| formula | space group | case | observed | theory | ΔE_f [eV/atom] |
|---|---|---|---|---|---|
| RbLaC2O6 | R-3m | - | - | r2SCAN meta-GGA | -2.26 |
| Co3Cu3O8 | C222_1 | - | - | r2SCAN meta-GGA | -1.02 |
| CaB2C2 | P4/mbm | - | - | r2SCAN meta-GGA | -0.41 |
| HgAg2O2 | C2/m | - | - | r2SCAN+rVV10 | -0.20 |
| TaU2C3 | P6_3/mmc | - | - | r2SCAN meta-GGA | -0.38 |
| WAlO4 | C2/m | - | - | r2SCANh | -2.59 |
| B19 IrMo | - | - | - | r2SCAN meta-GGA | -0.35 |
| As3S6Br | P1 | - | - | r2SCAN+D4 | -0.07 |
| BeMn2B5 | Cm | - | - | r2SCAN meta-GGA | -0.11 |
| GdNb5Os4 | P4/m | - | - | r2SCAN meta-GGA | -0.20 |
| iron(II) orthosilicate (Fe2SiO4) | P2_1/m | - | Fe2SiO4 (Pnma): formation enthalpy = -1471.1 kJ/mol, or -2.1781 eV/atom (298 K) | r2SCAN+U | -2.13 |
| ScPrSi | I4/mmm | no spin | - | DFT (PBE) | -0.61 |